Simulation summary

[SCAN+rVV10] potassium difluorophosphate (Pnma, orthorhombic), neutral V(P), 24 atoms/cell: net spin magnetic moment per cell = 3 μ_B, largest local spin magnetic moment μ_spin = 0.862 μ_B
[MACE-MPA-0 (machine-learned potential)] MgZnHg2SeTe3 (Pmm2): bulk modulus B0 = 37 GPa
[MACE-MPA-0 (machine-learned potential)] BeCdPb2As4 (I-42m): elastic stiffness c44 = 22.41 GPa, maximum phonon frequency at Γ (simulation cell) = 479.1 cm-1, Poisson's ratio (Voigt–Reuss–Hill average) = 0.361, speed of sound (longitudinal, polycrystalline) = 3.446 km/s, transverse acoustic velocity vT in polycrystalline form = 1.607 km/s, θD^el = 179.9 K
[GGA-PBEsol] CoNi2Sn4(110) surface (C2/m, monoclinic), t_film = 11.3 Å: electron work function = 4.5 eV
[LDA+U] Rb2OsF2Br4 (C2/m), V substituting for Os, 1 in 4: calculated gap between the highest occupied and lowest unoccupied levels = 0.151 eV
[PBEsol+DMFT] Ba3SrRu2O9 (P-3m1, trigonal), Mn(Ru), 1 out of 6: highest long-lived on-site d-electron moment in the paramagnetic (PM) phase = 2.898 μ_B, highest instantaneous on-site magnetic moment of the d electrons = 3.138 μ_B
[GGA-PBEsol] rubidium hydrosulfide(11-20) surface (R3m, rhombohedral), t_film = 7.7 Å: surface energy per unit area = 0.2 J/m2
[GGA-PBEsol] Ca3Zn (Cmcm), neutral B interstitial, 24-atom cell: electronic density of states near the Fermi level (within about 0.4 eV) = 1.018 states/eV per atom
[GGA-PBEsol] GdPt2In, (10-10)-oriented slab, ~8 Å thick, outermost Gd replaced by La: electronic density of states near the Fermi level (within about 0.2 eV) = 0.498 states/eV per atom, spin polarisation near the Fermi level = 0.70 %, largest local spin magnetic moment μ_spin = 6.929 μ_B
[r²SCAN] Ag5In (R3m, rhombohedral), Hg(In), 1 out of 4: lattice parameter a = 2.987 Å, lattice constant c = 42.53 Å, mean dopant-site bond length (CN = 12) = 3.003 Å, change in average atomic volume = -0.376 %
[LDA] Mg6Ir (Cmcm): electronic density of states near the Fermi level (within about 0.4 eV) = 0.444 states/eV per atom
[r²SCAN] La2Ir4ZnGe3 (P-4m2, tetragonal), neutral V(La), 30 atoms/cell: electronic density of states near the Fermi level (within about 0.4 eV) = 0.472 states/eV per atom
[LDA] Zr4N (Cmce), (110) surface, 5.6 Å film: electronic density of states near the Fermi level (within about 0.2 eV) = 1.085 states/eV per atom
[GGA-PBEsol] ordered Mg0.25Zn0.75Se (P-43m, cubic), Sb(Se), 1 out of 16: substitutional energy = 2.8 eV
[AM05] ordered CoIn0.125Ga0.125Al0.75 (Fmmm, orthorhombic) (remark: doubtful: it includes the strain energy of another functional's geometry): excess enthalpy over a mechanical mixture of Pmmm Co4GaAl3 and Pmmm Co4InAl3 = 9.324 meV atom⁻¹
[PET-MAD-S 1.6 (machine-learned potential)] La2PbGe2 (P4/mbm, tetragonal): Hill shear modulus = 28.59 GPa, E_VRH = 73.01 GPa, elastic stiffness c11 = 80.26 GPa, elastic stiffness c12 = 41.59 GPa, elastic stiffness c13 = 35.53 GPa, elastic stiffness c33 = 107.9 GPa